DFT results

Compound; Symmetry; Theory; Result
Ge5SSe3Te; R3m, #160; DFT-PBEsol; enthalpy of formation -0.21 eV per atom
Ta3Nb4Ir6; R-3m; PET-OMat-S (machine-learned potential); minimum optical phonon frequency ω_min at the Γ point (imaginary modes negative) 39.20 1/cm
As2S2Se; R-3m, #166; DFT-r2SCAN; electron band mass 0.20 m_e
CoPdS2; P-6m2; MACE-MPA-0 (machine-learned potential); "Voigt–Reuss–Hill shear modulus 14.05 GPa; VRH Young's modulus 40.41 GPa; single-crystal elastic constant C11 110.0 GPa; single-crystal elastic constant C12 86.59 GPa; single-crystal elastic constant C13 84.26 GPa; single-crystal elastic constant C33 358.1 GPa"